| Formula | Symmetry | System | Functional | Remark | Result | lab value |
|---|---|---|---|---|---|---|
| ordered Rb₀.₅Cs₀.₅HgAs | P3̄m1 | - | SevenNet-l3i5 (machine-learned potential) | - | G_VRH 10.83 GPa; polycrystalline Young's modulus (Hill) 28.05 GPa; elastic constant C11 66.95 GPa; elastic constant C12 35.96 GPa; elastic constant C13 9.28 GPa; elastic constant C33 18.35 GPa | - |
| Al₂CO | P4̄m2 | - | MACE-MPA-0 (machine-learned potential) | - | elastic constant C44 113.8 GPa; polycrystalline Poisson's ratio ν (Hill average) 0.273; longitudinal sound speed in the polycrystalline material 9.929 km s⁻¹; isotropic aggregate VS 5.545 km s⁻¹; elastic-constant Debye temperature TD 819.5 K | - |
| Hf2SnPtTe8 | P3m1 | - | r2SCAN+rVV10 | - | frequency of the lowest Γ-point optical mode (negative values denote imaginary frequencies) 13.70 1/cm | - |
| As2SSe2 | R-3m | -3% biaxial strain in the (0001) plane | r2SCAN+D3(BJ) | - | frequency of the lowest Γ-point optical mode (negative values denote imaginary frequencies) 63.06 1/cm | - |
| CGe₈Si₃ | P3m1 | - | HSE06 | - | frequency of the lowest Γ-point optical mode (negative values denote imaginary frequencies) 43.81 1/cm | - |
| PbSnSSe | R3m | +1.6% [11̄00] uniaxial strain | PBEsol | - | calculated Eg 0.00 eV | - |
| hexagonal Na₃P | - | - | PBEsol | - | ρ_calc 1.798 g/cm³; avg. NN distance rNN 2.870 Å; a-axis length 4.928 Å; c-axis lattice parameter 8.779 Å; average Na-site bond length (first coordination sphere) 3.135 Å | density 1.74 g/cm³ (Na3As type, 298 K), a = 4.98, c = 8.8 Å (Na3As type) |
| Rb2V2Br5Cl | Amm2 | - | r2SCAN+rVV10 | not the ground state | volume 29.1 Å3/atom | - |
| Nb₂MoZn | P4/mmm | -2.25% [110] uniaxial strain | PBEsol | - | volume 15.9 Å3/atom | - |
| CdIn₂GeAs₄ | I4̄2m | - | HSE06 | - | formation enthalpy -0.26 eV atom⁻¹ | - |
| ordered Sn₀.₁Ge₀.₃Si₀.₆ | I4̄m2 | uniaxial ε_[110] = -3%, ε⊥ = 0 | HSE06 | - | calculated Eg 0.58 eV | - |
| Ca₂AlNO₂ | Cmc2₁ | - | HSE06 | - | volume 14.7 Å3/atom | - |
| Ca2ClFAt2 | P-4m2 | - | rVV10 | - | highest phonon frequency at q = 0 for the cell used in the calculation 287.2 1/cm | - |
| SnHgS₂ | P3m1 | +0.5% [112̄0] uniaxial strain | r2SCAN+SOC | doubtful: it relaxed to a cell whose proportions differ from the given one's by over 8% | E_strained − E_unstrained 0.161 meV per atom; uniaxial stress σ (positive in tension) 0.375 GPa | - |
| Zr₄Cu₃PdAl₄ | P2/m | - | EAM (force field) | - | bulk modulus B 116 GPa | - |
| Li₃SbSe₃S | Cm | - | RS-DDH | - | calculated minimum direct band gap 3.108 eV | - |
| HgO | Pm3̄n | at the lattice parameters of CdO | PBE0 | doubtful: the k-mesh, or the interpolation on it, may be too coarse | calculated minimum direct band gap 0.720 eV | - |
| ordered PtSi₀.₅Ge₀.₅ | Pmc2₁ | - | PET-OMAD-S (machine-learned potential) | - | G_VRH 52.60 GPa; polycrystalline Young's modulus (Hill) 143.3 GPa; highest phonon frequency at q = 0 for the cell used in the calculation 379.8 1/cm; ΔH_mix relative to PtSi (Pnma) and PtGe (Pnma) 15.57 meV per atom; polycrystalline Poisson's ratio ν (Hill average) 0.362; longitudinal sound speed in the polycrystalline material 4.301 km s⁻¹ | - |
| Ga₂O₃ | Pnnm | - | PBEsol | - | frequency of the lowest Γ-point optical mode (negative values denote imaginary frequencies) -135.8 1/cm | - |
| MoSiGe | P3₂12 | - | r2SCAN | without LO-TO splitting | highest-frequency Γ mode without LO–TO splitting 356 1/cm | - |
| ordered CsTa₀.₅Nb₀.₅O₃ | Imm2 | - | PBEsol | doubtful: it relaxed to a cell whose proportions differ from the given one's by over 8%; without LO-TO splitting | highest-frequency Γ mode without LO–TO splitting 886 1/cm | - |
| CuAgAl₂O₄ | P6̄m2 | 1/1 superlattice | LAK | doubtful | directionally averaged hole effective mass (harmonic mean) 6.275 m₀ | - |
| YSF | Pnma | -3% (001) biaxial strain | r2SCAN | - | d_max from S to its first coordination shell 3.056 Å; strain along the (001) plane normal 1.270 % | - |
| GaAl₂B₂N₅ | Cm | - | PBEsol | - | calculated Eg 2.90 eV | - |